Calculated properties

## Cl atom elimination from TiCl3(OH) upon gas-phase electron capture to leave the TiCl2(OH)⁻ anion
r²SCAN-D4//ωB97X-D3(BJ) results
remark: not checked against measurements; a structure keeps a stray imaginary mode
thermodynamic threshold energy at 0 K: 3.03 eV

## H-terminated Si0.5Ge0.5(100)-(2×1) with one H per dimer atom, etch step (*Ge)2(*GeH)SiH + F2(g) → (*Ge)(*GeH)SiHF + *GeF (F2 breaking the Si-Ge back bond), reacting Si: initial d(Si-H) = 1.49 Å, d(Si-Ge) = 2.38, 2.39, 2.45 Å, 2.39 Å bond broken, 1.22 nm² supercell
r²SCAN+rVV10 results
remark: one random arrangement of the alloy
d(Si–F) of the new bond in the product: 1.60 Å
d(Ge–F) of the new bond in the product: 1.80 Å

## Si(100)-(2×1), with one F on each dimer atom, etch step F2(g) → F (on a further Si) + F (on a further Si and a further Si), with the surface's Si-Si parted (the first reaction of F2 near the Si-Si back bond of (*Si)SiF3; once the site has reacted with 2 F2), 1.18 nm² cell
HSE06-D3(BJ)//r²SCAN+rVV10 results
remark: r2SCAN+rVV10 missed its lab check on barriers; a lower path may exist; another bond may react more easily; the saddle may be that of another motion
ΔE‡ relative to the adsorbed state: 0.16 eV
ΔETS (relative to the separated reactants): 0.11 eV
activation energy of the reverse reaction: 5.64 eV
overall activation energy, taken as the largest climb from any state to a later one: 0.16 eV

## dissociation of adsorbed SiH into adsorbed H and Si on Si-terminated tetragonal WSi2(112)
optB88-vdW//rev-vdW-DF2 results
remark: the same calculation in rev-vdW-DF2 missed its lab check
activation energy from the adsorbed reactant: 0.35 eV

## hydroxylated monoclinic HfO2(-111) with terminal and bridging OH densities of 2.3 and 2.3 nm⁻² respectively, band of the bend of OH bonded to two Hf (the higher in wavenumber of 2 such; 2 modes per cell) at the reacting site before the step O-H* + HfCl4 → O-HfCl3* + HCl, 1.3 nm² supercell
DFT (PBEsol) results
remark: not checked against measurements
integrated IR absorption intensity per cell, polarised along the surface normal: 0.7 km/mol

## elemental rhodium (No. 225), As_Rh at the (111) CTB
r2SCAN meta-GGA results
remark: this method missed its lab check
change in fault energy per 1% of sites, estimated for a dilute random solid solution: -4.1 mJ/m²

## amorphous InGaZnO4 generated with a cooling rate of 270 K/ps, pristine structure from quench run 2
LAK ΔSCF on r²SCAN geometries results
remark: such values missed their lab check; a learned potential made the glass
change in mean BE(O 1s) − mean BE(In 3d) vs. crystalline In2O3: 0.21 eV
Δ[EB(O 1s) − EB(Ga 2p)] (mean binding energies, relative to crystalline β-Ga2O3): -0.37 eV
change in mean BE(O 1s) − mean BE(Zn 2p) vs. crystalline ZnO: -0.32 eV

## one Li atom on free-standing graphene with a Stone-Wales defect
r²SCAN+rVV10 results
remark: not checked against measurements
out-of-plane migration barrier through the layer from the landing site: 3.34 eV

## transition state of the gas-phase reaction CoCp2 + Si(NH2)4 → Co(NHSi(NH2)3)Cp + CpH, quartet path; second reactant: a molecular model of an amino group; surface modeled: silicon nitride
ωB97X-D3(BJ) results
remark: another of the model's groups binds in the highest saddle, which may lie too low
magnitude of the imaginary wavenumber: 1096 cm⁻¹
Co···N separation in the additional bonding contact between the reactants: 2.19 Å
order of the additional cobalt-nitrogen bond between the two reacting species from Mayer analysis: 0.38
q_Hirshfeld (first reactant fragment): -0.02 e
excess of spin-up over spin-down electrons on the first reactant's atoms: 2.87

## 4H-SiC(0001), with one OH on each top Si atom, reaction OH* + aniline → NHPh* + H2O, 0.98 nm² cell
HSE06-D3(BJ)//r²SCAN+rVV10 results
remark: not checked against measurements; on the hexagonally stacked one of this polytype's two terraces
reaction energy from the separated reactants to the adsorbed products: 0.59 eV
overall reaction energy, separated reactants to separated products: 1.12 eV
net reaction energy with reactants and products at infinite separation and the surface annealed: 1.02 eV
gaseous product desorption energy: 0.54 eV

## beta-trisilicon tetranitride (No. 176), Fe interstitial (Fe_i), total magnetic moment 2 μB for q = 0 and 3 μB for q = -1, metastable configuration at q = -1
HISS results
remark: this method missed its lab check
acceptor level (0/-1) above Ev: 5.85 eV
acceptor level (0/-1) below Ec: 0.77 eV

## unsupported (-111) nanosheet comprising 5 cationic layers of m-Hf0.5Zr0.5O2 (P21/c), alternating Hf/Zr layers, NH substituted for O at 4 site(s) per 44 Å² cell on each side
LDA on r²SCAN+rVV10 geometries results
remark: not checked against measurements; sensitive to the arrangement of H
absolute vacuum-level difference between the two surfaces: 0.39 eV

## gaseous bis(1-dimethylamino-2-methyl-2-propoxo)tin (Sn(dmamp)2), N atom (bonded to 3 C and Sn; one of 2 alike), free molecule
r²SCAN ΔSCF on r²SCAN+rVV10 geometries results
binding energy Eb of the nitrogen 1s level with respect to the vacuum level on a scale anchored to one measured peak: 404.82 eV
nitrogen 1s core-electron binding energy shift (ΔCEBE) from N bonded to 3 H in gaseous NH3: -0.70 eV
N 1s BE shift, initial-state part (reference: N bonded to 3 H in gas-phase NH3): 1.36 eV
screening contribution to the N 1s binding energy shift with respect to N bound to 3 H atoms in gaseous NH3: -2.06 eV

## beta-gallium sesquioxide (No. 12), Cr-on-Ga substitution (CrGa), charge +1, spin 1, on the Ga site with 6 O at a mean 2.00 Å, about Cs symmetry, nucleus: O with 2 Ga at 1.86 to 2.01 Å and 1 Cr at 1.88 Å, 1.88 Å from the atom with the most spin, mean of 2 alike
DD-PBE0 on HSE06 geometries results
isotropic ¹⁷O HFCC: 2.16 MHz
anisotropic part b of the ¹⁷O hyperfine interaction (A∥ = a_iso + 2b): 2.36 MHz
CQ(¹⁷O): 4.16 MHz
Voronoi spin population of the atom: 0.006 electrons

## elementary step *N(CH3)2 + *H2O → *HN(CH3)2 + *OH on the W(110) surface
RPBE//rev-vdW-DF2 results
Ea relative to separately adsorbed reactants: 0.35 eV

## amorphous Al2O3 with 7.2 OH per nm², reaction O-[C3H9Si]* + Mo(NtBu)2(NMe2)2 → O-Mo(NtBu)2(NMe2)* + [C3H9Si]NMe2 (Mo(NtBu)2(NMe2)2 = bis(tert-butylimido)bis(dimethylamido)molybdenum) at a full inhibitor layer of (dimethylamino)trimethylsilane (bound by SiMe3(NMe2) + H* → SiC3H9* + C2H7N; 2.7 per nm²), 1.11 nm² cell
rev-vdW-DF2//r²SCAN+rVV10 results
remark: not checked against measurements; one patch of a glass that a learned potential made; the slab has a lower form
saddle-point energy relative to the isolated reactants: 1.54 eV
reaction energy from the separated reactants to the adsorbed products: 0.73 eV
overall reaction energy, separated reactants to separated products: 0.86 eV

## RuCl4* + AlH2* → AlH2Cl* + RuCl3* on RuAl(100) (Al termination)
rev-vdW-DF2 results
remark: this method missed its lab check
Ea relative to separately adsorbed reactants: 0.74 eV

## reaction AsCl2(SH)(g) → AsCl2(g) + SH(g)
PBE0-D3(BJ)//ωB97X-D3(BJ) results
remark: not checked against measurements
D_0: 2.49 eV

## Ru(0001) surface with a 1/4 ML p(2×2) oxygen adlayer in hcp hollow sites, C atom (bonded to 3 H and C) of intact adsorbed butanal, coverage 0.99 × 10¹⁴ cm⁻²
RPBE ΔSCF on r²SCAN+rVV10 geometries results
remark: its lab check passed, but had no case like this
C 1s XPS peak position on a Fermi-referenced binding-energy scale calibrated with one measured line: 284.61 eV

## Zn-doped Σ3 (112)[1-10] symmetric tilt grain boundary of fcc Cu, A = 0.63 nm² per solute
DFT (PBEsol) results
remark: only its sign in r2SCAN was checked against measurements
Rice-Wang strengthening energy per solute atom (positive = strengthening, negative = embrittling), solute left at its as-cleaved site: -0.19 eV

## alpha-quartz germanium(IV) oxide (No. 152), pair made of an O-site vacancy and an O-site vacancy (VO–VO), charge +1, spin 1/2, about C1 symmetry, nucleus: Ge with 4 O at 1.70 to 1.92 Å, part of the defect, 4.74 Å from the atom with the most spin
HSE06 hybrid DFT results
remark: this charge is never the stable one; the isotropic part lacks core polarization
isotropic ⁷³Ge hyperfine constant: 0.03 MHz
anisotropic ⁷³Ge hyperfine coupling constant b (A∥ = a + 2b): -0.03 MHz

## the gas-phase reaction InHBr2 → InBr2 + H
ωB97M(2)//PBE0-D3(BJ) results
remark: not checked against measurements
bond dissociation enthalpy at 298 K: 278.2 kJ/mol

## non-crystalline In–Ga–Zn oxide with [In]:[Ga]:[Zn] = 2:1:2, O atom (bonded to 2 Ga and 1 Zn; 3.62 Å from the defect) at interstitial H (charge +1; as a hydroxyl; nearest metals Ga at 2.4 Å, In at 2.4 Å, In at 2.7 Å, Zn at 2.8 Å and Zn at 3.0 Å)
r2SCAN meta-GGA results
remark: not checked against measurements; a learned potential made the glass; without the cell's charged background, about 0.2 eV higher per unit of positive charge; with the core hole its sign may differ
initial-state oxygen 1s core-electron binding energy minus its mean value in the film without defects: 0.16 eV
defect-induced initial-state shift in the O 1s binding energy of the same atom: -0.02 eV

## water-solvated [TiF3(OH)(H2O)2] complex, distorted octahedron, spin multiplicity 1
ωB97M-V/SMD//B3LYP-D4 with no outer waters results
lowest Ti–F WBI: 0.72
Ti–F Wiberg bond index (highest value): 0.77
WBO(Ti–OH): 1.06
lowest Ti–O(H2O) WBI: 0.23
WBI_max(Ti–OH₂): 0.27